Formula  Symmetry  System  Method  Remark  Ordinary RH at 295 K (H ∥ a, low-field limit, negative if electron-like) [×10⁻¹⁰ m³/C]  low-field ordinary Hall coeff. (295 K, B ∥ c, n-type negative) [×10⁻¹⁰ m³/C]  Direction-averaged ordinary low-field Hall coefficient RH at 295 K (negative for electrons) [×10⁻¹⁰ m³/C]
HfSiSe (hafnium silicon selenide)  P4/nmm  r²SCAN geometry  r2SCAN + SOC + Boltzmann transport with a constant relaxation time  the same calculation in r2SCAN missed its lab check on Hall coefficients for a constant mean free path; so anisotropic that a polycrystal's value can lie far from the mean  -15.5  3.56  -9.14